{"compound": "RuCp2 adsorbed on TiN(111), with a full layer of O in the places of the next N", "system": "molecular adsorption, coverage 1.08 nm⁻²", "method": "r2SCAN+rVV10", "remark": "an idealized termination; a bond of the surface opens", "minimum Ru-Ti distance between adsorbate Ru and surface Ti [Å]": 2.83, "largest change in Ru-C bond length on adsorption [Å]": 0.050, "largest Δd(C-C) on adsorption [Å]": 0.010}
{"compound": "ruthenocene (RuCp2) on the adsorbate-free Ti(0001) surface", "system": "molecular adsorption, coverage 0.84 nm⁻²", "method": "rev-vdW-DF2", "remark": "the program warned about an electronic state; partly dissociated, with a bond stretched by over 18%; at best metastable, as a reacted form is lower in r2SCAN+rVV10", "minimum Ru-Ti distance between adsorbate Ru and surface Ti [Å]": 2.53}